Computed values

| Compound | System | Theory | Remark | Maximum void radius under 21% tensile strain, atomic radii not subtracted [angstrom] | Peak sideways sliding between neighbouring atoms at ε = 21% [angstrom] |
|---|---|---|---|---|---|
| Cd substituting for Al at the Σ9 (221)[1-10] symmetric tilt grain boundary in fcc Al | uniaxial tensile strain along the GB normal at 0 K with fixed transverse dimensions, one cadmium atom per 0.48 nm² of GB, bicrystal of 80 sites, 5.6 Å wide at its narrowest, 14 Å between GBs, strain measured from the undoped bicrystal's length | r²SCAN | not fully relaxed | 3.2 | 1.3 |